At the MS1 level, Nᵢ⁰ in Ni₆In₂C (No. 123) (relative to the pure elements, supercell of 36 atoms) (remark: doubtful: it includes the strain energy of another functional's geometry) shows a defect formation enthalpy ΔH_f of 2.1 eV. At the PBEsol level, a neutral S vacancy (site 1 of 5) in HgZn6S5Se2 (R3m) (42-atom cell, from the pure elements) shows a defect formation enthalpy ΔH_f of 3.7 eV. According to OFR2, v_Si⁰ (next to 2 Si, 2 Ti, 4 V and 3 Zr) in Zr₃Ti₃V₄Si₆ (No. 38) (relative to the pure elements, supercell of 32 atoms) (remark: doubtful: it includes the strain energy of another functional's geometry) has a defect formation enthalpy ΔH_f of 3.8 eV. At the HSE06 level, Oᵢ⁰ in Ag₃PSe₄ (No. 218) (relative to the pure elements, supercell of 32 atoms) (remark: doubtful: it includes the strain energy of another functional's geometry) shows a defect formation enthalpy ΔH_f of 2.4 eV. At the r²SCAN level, a neutral Si vacancy in SrMgPt2Si2 (P-3m1) (54-atom cell, from the pure elements) (remark: doubtful) shows a defect formation enthalpy ΔH_f of 1.4 eV. At the r2SCAN+SOC level, Geᵢ⁰ in La₂Ni₂GeAs (No. 187) (relative to the pure elements, supercell of 24 atoms) shows a defect formation enthalpy ΔH_f of 0.4 eV. At the rev-vdW-DF2 level, Ta_Nb⁰ (site 2 of 4) in Ta₃Nb₅P₈ (No. 38) (relative to the pure elements, supercell of 32 atoms) (remark: doubtful: it includes the strain energy of another functional's geometry) shows a defect formation enthalpy ΔH_f of 0.2 eV. At the MS-PBEl level, V_Te⁰ (site 3 of 3) in a sheet of Ta₂Te₃ (in the tantalum-rich limit, using a cell of 30 atoms) (remark: doubtful: it includes the strain energy of another functional's geometry) shows a defect formation enthalpy ΔH_f of 2.3 eV. According to PBEsol, V_Cl⁰ in elpasolite Cs₂NaBiCl₆ (relative to the pure elements, supercell of 30 atoms) has a defect formation enthalpy ΔH_f of 3.0 eV. According to r2SCAN+D3(BJ)-ATM, a neutral Pt vacancy (site 2 of 4) in VPt4SSe9 (P3m1) (45-atom cell, from the pure elements) (remark: doubtful: it includes the strain energy of another functional's geometry) has a defect formation enthalpy ΔH_f of 3.6 eV. According to vdW-DF-cx, Al_Ga⁰ in In₃Ga₂Al₂As₇ (No. 119) (relative to the pure elements, supercell of 28 atoms) (remark: doubtful: it includes the strain energy of another functional's geometry) has a defect formation enthalpy ΔH_f of -0.3 eV. According to HSE06, a neutral H interstitial in Hf6CN (P-31c) (32-atom cell, from the pure elements) (remark: doubtful: it includes the strain energy of another functional's geometry) has a defect formation enthalpy ΔH_f of -0.7 eV.